According to r2SCAN, Sc4GePTe2 (space group P2/m) has an electrons per atom (filled shells, Sc 3d) of 1.8, a band centre from the Fermi level (filled shells, Sc 3d) of -2.72 eV, an electrons per atom (filled shells, Ge 4s) of 1.4, a band centre from the Fermi level (filled shells, Ge 4s) of -8.61 eV, an electrons per atom (filled shells, Ge 4p) of 3.4 and a band centre from the Fermi level (filled shells, Ge 4p) of -2.11 eV.

According to r²SCAN+U, MnSbO4 (space group Cmmm) has an electrons per atom (filled shells, O 2p) of 5.1 and a band centre from the valence band top (filled shells, O 2p) of -3.27 eV.

According to r2SCAN, AuSbO3 (space group C2/m) has an electrons per atom (filled shells, Au 5d) of 9.5, a band centre from the Fermi level (filled shells, Au 5d) of -2.90 eV, an electrons per atom (filled shells, Sb 5s) of 0.7, a band centre from the Fermi level (filled shells, Sb 5s) of -10.45 eV, an electrons per atom (filled shells, Sb 5p) of 1.1 and a band centre from the Fermi level (filled shells, Sb 5p) of -6.96 eV.

According to r²SCAN+rVV10, C5H5Br5 (space group P21/c) has an electrons per atom (filled shells, C 2p) of 3.0, an electrons per atom (filled shells, H 1s) of 0.7, a band centre from the valence band top (filled shells, H 1s) of -5.85 eV, an electrons per atom (filled shells, Br 4p) of 5.1 and a band centre from the valence band top (filled shells, Br 4p) of -1.53 eV.

At the r²SCAN+U+rVV10 level, HgFeBr4 (space group P-42c) shows an electrons per atom (filled shells, Hg 5d) of 10, a band centre from the valence band top (filled shells, Hg 5d) of -6.23 eV, an electrons per atom (filled shells, Fe 3d) of 6.2, a band centre from the valence band top (filled shells, Fe 3d) of -3.91 eV, an electrons per atom (filled shells, Br 4p) of 5.5 and a band centre from the valence band top (filled shells, Br 4p) of -2.20 eV.

At the r2SCAN level, Y12Fe2In3 (space group I4/mmm) shows an electrons per atom (filled shells, In 5p) of 2.7 and a band centre from the Fermi level (filled shells, In 5p) of -1.70 eV.

According to r2SCAN, Rb2ZnCl2F2 (space group I4/mmm) has an electrons per atom (filled shells, Rb 4p) of 6.0, a band centre from the valence band top (filled shells, Rb 4p) of -7.76 eV, an electrons per atom (filled shells, Zn 3d) of 10, a band centre from the valence band top (filled shells, Zn 3d) of -4.14 eV, an electrons per atom (filled shells, Cl 3p) of 5.7 and a band centre from the valence band top (filled shells, Cl 3p) of -0.82 eV.

According to r²SCAN+U+rVV10, CsYCo2Br8 (space group C2/m) has an electrons per atom (filled shells, Cs 5p) of 6.0, a band centre from the valence band top (filled shells, Cs 5p) of -6.79 eV, an electrons per atom (filled shells, Y 4d) of 1.6, an electrons per atom (filled shells, Co 3d) of 7.3, a band centre from the valence band top (filled shells, Co 3d) of -3.41 eV and an electrons per atom (filled shells, Br 4p) of 5.5.